Simulation summary

Re(0001) (clean surface), ordered monolayer of the amine C8H19N (R-NH2 → RNH2*, R = octyl), molecular coverage 3.81 nm⁻², 1 per periodic cell
functional: rev-vdW-DF2
remark: not checked against measurements
average reaction energy per adsorbate (uncoated surface and gas as reference, negative = favourable): -1.67 eV
grafting energy per unit area from the vapour onto the ungrafted surface (negative = favourable): -6.4 eV/nm²
work function of the bare surface: 5.29 eV

bismuth-doped 4H-SiC (P6_3mc) with [Bi_Si] = 3.8×10²⁰ cm⁻³ (0.781% of that sublattice), charge-neutral periodic doping, quasicubic site bonded to 4 carbon atoms, cell fixed to the undoped r2SCAN lattice, dopant site symmetry 3m, no spin-orbit interaction
functional: TASK on r2SCAN geometries
remark: not checked against measurements; another form is close in energy, and other methods may prefer it; one dopant per cell can't show mixed charge states
number of mobile carriers per dopant in the bands of the host: 0.00

m-phase ZrO2 (P21/c) containing lanthanum at 3.12% and vanadium at 3.12% of all cations, unstressed, disorder represented by a single Zr30LaVO64 quasirandom cell
functional: r²SCAN
mean static k value at fixed strain: 22.1
lowest principal static dielectric constant at constant strain: 17.6
median principal value of the static relative permittivity tensor, constant strain: 22.6
highest principal static relative permittivity at constant strain: 26.0

hydrolysis of the Si-Si bond in Si(SiH3)F2-SiH3 (a cluster model of silicon) in aqueous solution, no additional explicit waters, 1 M etchant, direct pathway without adduct formation
functional: DLPNO-CCSD(T)/CBS//B3LYP-D4 plus ωB97M-V/SMD solvation
remark: this method missed its lab check; the change with temperature is unreliable
log10 of the per-bond transition state theory rate in s⁻¹ at 80 °C in pure H2O: -10.3
log10 of the per-bond transition state theory rate in s⁻¹ at 160 °C in pure H2O: -6.8

shorted capacitor of polar (Pca21) Hf0.5Zr0.5O2 (001) on Ti-ended TiN(111) and under Pd(111), 8 cation planes thick, ordered alloy, rock-salt TiN and fcc Pd strained to fit the film, abrupt single-domain model, polarization counted from cubic fluorite
functional: spin-polarized r2SCAN+rVV10 on geometries relaxed without spin
remark: not checked against measurements; the top electrode is strained by up to 5.4%
energy asymmetry between the polar states, E(P_up) − E(P_down): -2.26 J/m²

pre-reaction complex of the gas-phase ligand exchange Al(CH3)2Cl + SnCl4 → Al(CH3)Cl2 + Sn(CH3)Cl3, spin-zero state
functional: ωB97X-D3(BJ)
Al–C distance (bond broken in the reaction): 1.94 Å
Mayer bond index of the Al-C bond that the reaction cleaves: 1.14
Sn–Cl distance (bond broken in the reaction): 2.41 Å
Mayer bond index of the Sn-Cl bond that the reaction cleaves: 0.70
r(Al–Cl) for the bond made in the reaction: 2.38 Å
MBO of the Al–Cl bond that forms in the reaction: 0.50

HfZrO4 (HZO) (Pc), H_i–Sc_Hf complex, polar orthorhombic phase, Hf and Zr in alternate (001) planes, charge +1, spin 1/2, about C1 symmetry, nucleus: O with 1 Hf at 2.03 Å, 1 Sc at 2.11 Å and 1 Zr at 2.16 Å, 2.65 Å from the atom with the most spin
functional: PBEsol on HSE06 geometries
remark: the sign means little, as η is near 1
¹⁷O quadrupole coupling constant: 1.04 MHz

inverse spinel zinc orthostannate (P4122), W_Zn, substitutional site 4a, coordination number 6 with O ligands, mean bond length at the site 2.13 Å
functional: DD-RSH-CAM
remark: this charge state isn't settled
nearest-neighbour distance d_NN of W (neighbour: O), charge +4: 1.80 Å
distance of the W atom from the lattice site, charge +4: 0.08 Å
nearest-neighbour distance d_NN of W (neighbour: O), charge +3: 1.90 Å
distance of the W atom from the lattice site, charge +3: 0.00 Å
nearest-neighbour distance d_NN of W (neighbour: O), charge +2: 1.97 Å
distance of the W atom from the lattice site, charge +2: 0.05 Å

non-crystalline Ga-Zn oxide of metal composition Ga:Zn = 5:1, Ga atom (with a share of the trapped electrons; neighbours O at 1.85, 1.97 and 2.01 Å; nearest metal Ga at 2.51 Å; 1.44 Å from the defect) at an O vacancy (charge 0; the missing O was bonded to 3 Ga; nearest metals Ga at 1.3 Å, Ga at 1.4 Å, Ga at 3.0 Å, Ga at 3.2 Å and Ga at 3.5 Å)
functional: HSE06 on r2SCAN geometries
remark: such values missed their lab check; a learned potential made the glass; includes a lasting rearrangement of the glass
⁷¹Ga C_Q: 27.5 MHz
η_Q: 0.84

amorphous In-Ga-Zn oxide (In:Ga:Zn = 3:1:1), O atom (neighbours Zn at 1.89 Å (which has 4 O), In at 2.03 Å (5 O), In at 2.12 Å (5 O)), defect-free, quenched sample 5, 1 eV broadening, energy scale calibrated to ZnO's measured peak
functional: r2SCAN with half a core hole
remark: such values missed their lab check; a learned potential made the glass
leading-edge position of the O K-edge XAS at σ_abs = 0.25 Mb: 531.26 eV
center of gravity of the O K-edge absorption from 528 to 548 eV: 538.68 eV
O K-edge XAS peak position (1st of 4 peaks): 532.9 eV
E_peak (O K-edge XAS, 2nd of 4 peaks): 534.7 eV
E_peak (O K-edge absorption, peak 3 of 4): 537.5 eV
4th peak energy in O K-XANES (of 4 peaks): 540.9 eV

InP (indium phosphide), Sr_In, defects of charge -1, ignoring scattering from mobile carriers
functional: PBEsol (partly with r2SCAN force constants) + T-matrix and Boltzmann transport
remark: the same calculation in r2SCAN missed its lab check on dopants that give free carriers; the defect's scattering is probably a little low
defect concentration at which κ_latt(300 K) is 10% below its defect-free value: 1.1e+18 cm^-3
defect concentration at which κ_latt(300 K) is 50% below its defect-free value: 2.8e+19 cm^-3

hydroxylated α-Al2O3(0001), with 15.3 bridging OH per nm², C atom (in C5CrO5; bonded to O and Cr; one of 5 alike) of the adsorbed product of the step Cr(CO)6 → Cr(CO)5* + CO, coverage 0.73 per nm²
functional: r2SCAN on r2SCAN+rVV10 geometries
remark: the product may have lower forms
ground-state QTAIM charge of C: 0.91 e
CLS_max − CLS_min for C 1s over like atoms (initial state): 0.41 eV

Ru(dmbd)(CO)3 adsorbed on Ru(10-15) precovered with 11.8 H per nm², 1.69 nm² cell, dmbd: 2,3-dimethylbutadiene
functional: RPBE//rev-vdW-DF2
remark: the same calculation in rev-vdW-DF2 missed its lab check on clean surfaces; an adsorbed state may be short-lived; it may split as it lands
ΔE_ads (negative for stable adsorption): 0.52 eV
weakening of adsorption relative to the clean surface (positive if weaker): 2.41 eV

Mn substituting for Co at the coincidence interface of Si-terminated CoSi2(111) with N-terminated wurtzite AlN(000-1), areal solute density 1/1.10 nm⁻², commensurate 9:13 surface cells, θ = 13.9°, ε(AlN) = 0.7%, 0.7%
functional: RPBE
remark: not checked against measurements; an idealized interface, with no sites tried inside the AlN
E_seg at the most stable segregation site, relative to a substitutional site in bulk CoSi2 (negative if bound): -1.09 eV

gaseous HfCl2(NEtMe), name: dichloro(ethylmethylamido)hafnium
functional: binary-encounter-Bethe (BEB) theory on G0W0 levels//ωB97X-D3(BJ)
remark: not checked against measurements
total electron impact ionisation cross-section at 8 eV: 0.183 Å²
total electron impact ionisation cross-section at 10 eV: 0.650 Å²
total electron impact ionisation cross-section at 12 eV: 1.35 Å²
total electron impact ionisation cross-section at 15 eV: 4.19 Å²
total electron impact ionisation cross-section at 20 eV: 9.48 Å²
total electron impact ionisation cross-section at 30 eV: 16.6 Å²

F on O's site in amorphous Ga-Zn oxide (Ga:Zn = 1:5), at an O site originally bonded to Ga at 1.80 Å, Ga at 1.82 Å, Zn at 1.96 Å, Fermi level at the conduction band minimum, against ½F2 and ½O2
functional: HSE06 (relaxed in HSE06)
remark: a learned potential made the glass; not checked against measurements; one site in one model; includes a lasting rearrangement of the glass
formation energy in charge state +1: -0.82 eV